Simulation summary

According to rev-vdW-DF2, WMoS3Se (R3m) (+1.5% biaxial strain in the (0001) plane) has an electron effective mass of 0.62 m_e.